Simulation summary

At the MACE-MPA-0 (machine-learned potential) level, monoclinic Cd2Zn2S3Se [#8] shows a Voigt–Reuss–Hill shear modulus of 20.73 GPa, a VRH Young's modulus of 55.26 GPa, a maximum zone-centre phonon frequency ω_max of the modelled cell of 288.4 cm-1, a Poisson's ratio (Voigt–Reuss–Hill average) of 0.333, a polycrystalline longitudinal sound velocity of 4.246 km/s and an aggregate shear-wave velocity V_S of 2.127 km/s. At the HSE06 hybrid DFT level, Cs2PdTe2 [Pbam] shows a Voigt–Reuss–Hill shear modulus of 5.34 GPa, a VRH Young's modulus of 14.79 GPa, a Poisson's ratio (Voigt–Reuss–Hill average) of 0.383, a polycrystalline longitudinal sound velocity of 2.289 km/s, an aggregate shear-wave velocity V_S of 0.995 km/s and a Debye temperature derived from elastic moduli of 99.01 K. According to MACE-MPA-0 (machine-learned potential), trigonal YScGa2O6 [#147] has a Voigt–Reuss–Hill shear modulus of 77.80 GPa, a VRH Young's modulus of 201.6 GPa, a maximum zone-centre phonon frequency ω_max of the modelled cell of 667.8 cm-1, an enthalpy of mixing ΔH_mix from the P63cm end members YGaO3 and ScGaO3 of -2.492 meV per atom, a Poisson's ratio (Voigt–Reuss–Hill average) of 0.295 and a polycrystalline longitudinal sound velocity of 7.231 km/s. According to SevenNet-l3i5 (machine-learned potential), tetragonal TiNb2As [#82] has a Voigt–Reuss–Hill shear modulus of 42.34 GPa, a VRH Young's modulus of 115.8 GPa, an elastic stiffness constant C11 of 192.2 GPa, an elastic stiffness constant C12 of 122.9 GPa, an elastic stiffness constant C13 of 112.7 GPa and an elastic stiffness constant C33 of 240.6 GPa.